crystal, symmetry, theory, formation energy [eV/atom]
IrInSn, Fddd, r²SCAN, -0.21